Calculated properties

tetragonal Pb<sub>2</sub>C (space group No. 119)
functional: LDA
formation enthalpy: 1.10 eV/atom

orthorhombic Ba<sub>5</sub>CaSi<sub>2</sub>O<sub>2</sub> (space group No. 44)
functional: PBEsol+D3(BJ)
remark: doubtful: it includes the strain energy of another functional's geometry
formation enthalpy: -1.47 eV/atom

trigonal Ta<sub>2</sub>ZrSi<sub>2</sub>C<sub>5</sub> (space group No. 156)
functional: OFR2
formation enthalpy: -0.07 eV/atom

orthorhombic distrontium cuprate (space group No. 71)
functional: HSE06
formation enthalpy: -2.06 eV/atom

Zn2CdHgS3Se (space group Pm)
functional: r²SCAN
formation enthalpy: -0.72 eV/atom

triclinic La<sub>2</sub>YScO<sub>6</sub> (space group No. 1)
functional: PBEsol
formation enthalpy: -3.54 eV/atom

hexagonal Ti<sub>2</sub>SeO (space group No. 189)
functional: vdW-DF-cx
remark: doubtful: it includes the strain energy of another functional's geometry
formation enthalpy: -1.51 eV/atom

Y2Rh2Cu (space group Immm)
functional: PET-OMat-S (machine-learned potential)
formation enthalpy: -0.66 eV/atom

monoclinic ScIn<sub>2</sub>AlO<sub>6</sub> (space group No. 12)
functional: MACE-MPA-0+D3(BJ) (machine-learned potential)
formation enthalpy: -2.56 eV/atom

trigonal Al<sub>3</sub>N<sub>2</sub>P (space group No. 156)
functional: LDA
formation enthalpy: -1.02 eV/atom

trigonal Pd<sub>2</sub>Sn<sub>3</sub> (space group No. 164)
functional: HSE06
formation enthalpy: -0.42 eV/atom

TaNi3 (space group P63/mmc)
functional: r²SCAN
formation enthalpy: -0.32 eV/atom

cubic Ti<sub>3</sub>TaO (space group No. 221)
functional: MS2
remark: doubtful: it includes the strain energy of another functional's geometry
formation enthalpy: -1.09 eV/atom

orthorhombic NiAl<sub>2</sub> (space group No. 71)
functional: RPA@r2SCAN
formation enthalpy: -0.39 eV/atom

monoclinic YScGe<sub>2</sub>O<sub>7</sub> (space group No. 5)
functional: r2SCAN+D3(BJ)
remark: doubtful: it includes the strain energy of another functional's geometry
formation enthalpy: -2.84 eV/atom

tetragonal Rb<sub>2</sub>Mg<sub>2</sub>PAs (space group No. 99)
functional: r²SCAN
formation enthalpy: -0.81 eV/atom

monoclinic La<sub>4</sub>AsPBr<sub>4</sub> (space group No. 12)
functional: BEEF-vdW
formation enthalpy: -1.95 eV/atom

monoclinic CsGeF<sub>3</sub> (space group No. 11)
functional: SevenNet-l3i5+D3(BJ) (machine-learned potential)
formation enthalpy: -2.57 eV/atom

tetragonal BaCaGa (space group No. 129)
functional: vdW-DF-cx
remark: doubtful: it includes the strain energy of another functional's geometry
formation enthalpy: -0.32 eV/atom

trigonal HgBe<sub>7</sub>S<sub>5</sub>Se<sub>3</sub> (space group No. 156)
functional: PET-OMat-S+D3(BJ) (machine-learned potential)
formation enthalpy: -0.83 eV/atom

ZnZr2Ti (space group P4/mmm)
functional: r²SCAN
formation enthalpy: -0.12 eV/atom

orthorhombic Ta<sub>5</sub>Pt<sub>3</sub> (space group No. 65)
functional: BEEF-vdW
formation enthalpy: -0.41 eV/atom

orthorhombic BaSiN<sub>2</sub> (space group No. 64)
functional: AM05
remark: doubtful: it includes the strain energy of another functional's geometry
formation enthalpy: -1.21 eV/atom

trigonal SrFe<sub>2</sub>O<sub>6</sub> (space group No. 162)
functional: PBEsol
remark: not the ground state
formation enthalpy: -1.65 eV/atom

orthorhombic BaCu<sub>2</sub>HfTe<sub>4</sub> (space group No. 23)
functional: PBEsol
formation enthalpy: -0.58 eV/atom

monoclinic ZrTiSe<sub>4</sub> (space group No. 12)
functional: optB86b-vdW
remark: doubtful: it includes the strain energy of another functional's geometry
formation enthalpy: -1.24 eV/atom

orthorhombic SiSn (space group No. 58)
functional: LDA
formation enthalpy: 0.13 eV/atom

trigonal Al<sub>3</sub>AsSb<sub>2</sub> (space group No. 156)
functional: LDA
formation enthalpy: -0.23 eV/atom

hexagonal Mo<sub>2</sub>Al (space group No. 194)
functional: HSE06
formation enthalpy: 0.08 eV/atom

LiCdSeCl (space group R3m)
functional: r²SCAN
formation enthalpy: -1.31 eV/atom

monoclinic WV<sub>2</sub>S<sub>5</sub>Te (space group No. 8)
functional: r2SCAN+D3(BJ)
formation enthalpy: -0.92 eV/atom

cubic Co<sub>5</sub>Al<sub>3</sub> (space group No. 229)
functional: OFR2
formation enthalpy: -0.41 eV/atom